the Pt-terminated Pt/Pd bilayer supported on Ir(111) at T = 110 °C was studied in VASP (RPBE), where its d-band center equals -2.06 eV, its lowest energy of exchange with the subsurface layer equals 0.02 eV, its atop M–CO stretch frequency equals 478 cm-1, its desorption temp. equals 346 K and its Θ_CO equals 0.26 ML.